First-principles data

## AlGaIn2Se6 (No. 146)
DFT-PBEsol results
formation energy: -0.5 eV/atom

## In3P2As (No. 119)
DFT-PBEsol results
remark: doubtful: it includes the strain energy of another functional's geometry
formation energy: -0.2 eV/atom

## Cu4PAs (No. 99)
DFT-PBEsol results
formation energy: 0.0 eV/atom

## Hf3N2S3 (No. 189)
PET-OMAD-S (machine-learned potential) results
formation energy: -0.8 eV/atom

## NiCoNb2Si2 (No. 166)
MACE-MPA-0 (machine-learned potential) results
formation energy: -0.1 eV/atom

## ScGeSbTe4 (Cccm)
revPBE results
formation energy: -0.4 eV/atom

## Zn5Co2Sr2F18 (No. 2)
PBE+U results
formation energy: -2.9 eV/atom

## CuCNS (P63mc)
DFT (LDA) results
formation energy: 0.1 eV/atom